## Ta4N3 in I4/mmm, no. 139, one H atom captured by the N monovacancy, the lowest of the inequivalent N sites
PBEsol on rescaled r2SCAN geometries results
remark: not checked against measurements; a site further from the vacancy may bind it more
log₁₀ cv for 50% H trapping at 100 °C (cv in vacancies per host atom): 2.0
log₁₀ cv for 50% H trapping at 400 °C (cv in vacancies per host atom): 0.9
log₁₀ cv for 50% H trapping at 800 °C (cv in vacancies per host atom): 0.4